Computed values

According to GGA-PBEsol, TaHf3CN3 (P3m1) has a resistivity ρ at 300 K of 34.0 uOhm cm. At the GGA-PBEsol level, Ga3ZnY2 (P3m1) shows a resistivity ρ at 300 K of 104.4 uOhm cm. According to r2SCAN meta-GGA, ordered Ti0.75Zr0.25Ru (Pmmm) has a resistivity ρ at 300 K of 6.3 uOhm cm. According to r2SCAN meta-GGA, ZnZr6P2 (P-62m) has a resistivity ρ at 300 K of 60.8 uOhm cm. According to GGA-PBEsol, MoNb (Imma) has a resistivity ρ at 300 K of 5.3 uOhm cm. According to GGA-PBEsol, AuTi4AsN2 (P-6m2) has a resistivity ρ at 300 K of 38.7 uOhm cm. According to GGA-PBEsol, ZrAgZn2 (Fm-3m) has a resistivity ρ at 300 K of 26.4 uOhm cm. According to GGA-PBEsol, Sc2SiTe (R3m) (keeping the Sc2GeTe lattice) has a resistivity ρ at 300 K of 32.3 uOhm cm.